First-principles data

Y3Sc [P-6m2] by r2SCAN → minimum yttrium–scandium bond distance d$_{min}$ 3.44 angstrom, nearest-neighbour Y–Y distance 3.56 angstrom
PbPdF$_5$ [C2/c, #15] by r2SCAN → minimum palladium–fluorine bond distance d$_{min}$ 1.94 angstrom, minimum lead–fluorine bond distance d$_{min}$ 2.45 angstrom
RhP$_3$O$_9$ [P$\bar{1}$, #2] by r2SCAN → minimum phosphorus–oxygen bond distance d$_{min}$ 1.49 angstrom, minimum rhodium–oxygen bond distance d$_{min}$ 2.02 angstrom
Ba$_4$SrInGa$_5$ [P$\bar{6}$m2, #187] by r2SCAN → nearest-neighbour Ga–Ga distance 2.62 angstrom, minimum barium–gallium bond distance d$_{min}$ 3.52 angstrom, minimum strontium–indium bond distance d$_{min}$ 3.52 angstrom
Sr$_3$Mg$_2$Al$_7$ [R$\bar{3}$m, #166] by r2SCAN → nearest-neighbour Al–Al distance 2.87 angstrom, minimum magnesium–aluminum bond distance d$_{min}$ 2.88 angstrom, minimum strontium–aluminum bond distance d$_{min}$ 3.34 angstrom, minimum strontium–magnesium bond distance d$_{min}$ 3.39 angstrom
ScZrAs2 [I41/amd] by r2SCAN → minimum scandium–arsenic bond distance d$_{min}$ 2.72 angstrom, minimum zirconium–arsenic bond distance d$_{min}$ 2.73 angstrom
YTiC$_2$ [P6$_3$/mmc, #194] by r2SCAN → nearest-neighbour C–C distance 1.60 angstrom, minimum titanium–carbon bond distance d$_{min}$ 2.17 angstrom, minimum yttrium–carbon bond distance d$_{min}$ 2.60 angstrom
MgSb$_2$H$_4$F$_{16}$ [P$\bar{1}$, #2] by r2SCAN+rVV10 → minimum hydrogen–fluorine bond distance d$_{min}$ 0.95 angstrom, minimum antimony–fluorine bond distance d$_{min}$ 1.86 angstrom, minimum magnesium–fluorine bond distance d$_{min}$ 1.97 angstrom
BaFe2N2 [Ibam] by r2SCAN → minimum iron–nitrogen bond distance d$_{min}$ 1.85 angstrom, minimum barium–nitrogen bond distance d$_{min}$ 2.97 angstrom
K$_6$Cu$_2$O$_5$ [C2/m, #12] by r2SCAN+U → minimum copper–oxygen bond distance d$_{min}$ 1.85 angstrom, minimum potassium–oxygen bond distance d$_{min}$ 2.57 angstrom
NaCO2Cl [C2/m] by r2SCAN → minimum carbon–oxygen bond distance d$_{min}$ 1.16 angstrom, minimum sodium–oxygen bond distance d$_{min}$ 2.51 angstrom, minimum sodium–chlorine bond distance d$_{min}$ 2.72 angstrom
Cu3Au2Zn8 [Cmmm] by r2SCAN → minimum copper–zinc bond distance d$_{min}$ 2.51 angstrom, minimum gold–zinc bond distance d$_{min}$ 2.56 angstrom